Calculated properties

trigonal ZnTbSbTe in P3m1, trigonal (temperature: 300, doping: 20) was studied in scattering in proportion to the density of states in r2SCAN with spin-orbit coupling, where its Seebeck coefficient at room temperature and an electron concentration of 10²⁰ cm⁻³ with a scattering rate proportional to the density of states equals -103 μV K⁻¹ and its S (p = 10²⁰ cm⁻³, T = 300 K, τ⁻¹ ∝ DOS) equals 30 μV K⁻¹.
rhombohedral Bi2SCl in R-3m, rhombohedral (temperature: 300, doping: 20) was studied in scattering in proportion to the density of states in r2SCAN with spin-orbit coupling, where its Seebeck coefficient at room temperature and an electron concentration of 10²⁰ cm⁻³ with a scattering rate proportional to the density of states equals -4 μV K⁻¹ and its S (p = 10²⁰ cm⁻³, T = 300 K, τ⁻¹ ∝ DOS) equals 45 μV K⁻¹.
Within scattering in proportion to the density of states in r2SCAN with spin-orbit coupling, cubic PtNa2H6 in Fm-3m, cubic (temperature: 300, doping: 20) is found to have a Seebeck coefficient at room temperature and an electron concentration of 10²⁰ cm⁻³ with a scattering rate proportional to the density of states of -81 μV K⁻¹ and a S (p = 10²⁰ cm⁻³, T = 300 K, τ⁻¹ ∝ DOS) of 211 μV K⁻¹.
Within scattering in proportion to the density of states in r2SCAN with spin-orbit coupling, Bi2TeCl in R-3m (temperature: 300, doping: 20) is found to have a Seebeck coefficient at room temperature and an electron concentration of 10²⁰ cm⁻³ with a scattering rate proportional to the density of states of -82 μV K⁻¹ and a S (p = 10²⁰ cm⁻³, T = 300 K, τ⁻¹ ∝ DOS) of -116 μV K⁻¹.